crystal & symmetry & case & theory & cell volume per atom [Å³/atom] \\
\hline
rhombohedral CaZnSSe & R3m & - & PET-MAD-S 1.6 (machine-learned potential) & 27 \\
tetragonal Y$_{5}$Cu$_{4}$Ga & P4/mmm & - & PET-MAD-S 1.6 (machine-learned potential) & 21 \\
FeCo3Ni & P21/m & - & MACE-MPA-0 (machine-learned potential) & 11 \\
Pb2Zn2SSe3 & R3m & - & r2SCAN & 29 \\
fcc Ar & - & - & r2SCAN+D3(BJ) & 37 \\
Na2PbSiSe4 & I-42m & - & WC & 27 \\
monoclinic Pb$_{2}$H$_{4}$O$_{2}$SSe & Pc & - & r2SCAN+rVV10 & 17 \\
trigonal V$_{3}$NbAl$_{2}$N$_{2}$ & P3m1 & - & PBEsol & 12 \\
CuGa2SbSe2 & I-4m2 & - & PBEsol & 24 \\
PtCu3Al3 & R3m & - & SevenNet-l3i5 (machine-learned potential) & 14 \\
Si4GeSn3 & P3m1 & - & PBEsol & 25 \\
tetragonal WPd$_{2}$NiGe$_{2}$ & P$\bar{4}$m2 & - & PET-OMat-S (machine-learned potential) & 15 \\
rhombohedral SrCr$_{4}$Se$_{8}$ & R$\bar{3}$m & ferromagnetic (10$\bar{1}$0) sheets with alternating magnetization & PBEsol & 24 \\
Mo2Ti3Hf2N7 & R3m & - & PBEsol & 10 \\
monoclinic Pd$_{2}$CoSn$_{4}$ & C2/m & -3% biaxial strain parallel to (001) & PBEsol & 19 \\
tetragonal CaFeSn & P4/nmm & - & PBEsol & 22 \\